DFT results

With r²SCAN+D3(BJ), we obtain for WMoTe2Se2 (Pm) an average distance between Te and its 3 nearest neighbours of 2.713 Å.

Calculations on Bi2Sb2Se3TeS2 (Cm) with PBE+D3(BJ) yield an average distance between Te and its 3 nearest neighbours of 3.067 Å and an average distance between S and its 3 nearest neighbours of 2.856 Å.

With PBE+D3(BJ), we obtain for BiSb3Se2TeS3 (Cm) an average distance between Te and its 3 nearest neighbours of 3.072 Å and an average distance between S and its 3 nearest neighbours of 2.775 Å.